DFT results

HSE06 ΔSCF on r²SCAN geometries run on cubic Y2O3 (Ia-3), F on O's site, charge +1, atom: Y with 5 O at 2.19 to 2.31 Å and 1 F at 2.39 Å, 2.4 Å from the defect (remark: such values missed their lab check, which had only other elements) finished: ΔEB(Y 3d) relative to the same site in the perfect lattice = 0.61 eV, Y 3d BE shift referenced to the mean over Y sites in the pristine host = 0.58 eV